crystal  space group  method  remark  result
Li3Al2Sb2  C2/m  SevenNet-0 (machine-learned potential)  doubtful: it relaxed to a cell whose proportions differ from the given one's by over 8%  lowest optical phonon at the zone centre (negative if imaginary) -32.82 cm⁻¹
HfZr$_{2}$SiO$_{8}$  Pmmm, orthorhombic  HSE06@PBE  -  calculated smallest direct gap 3.564 eV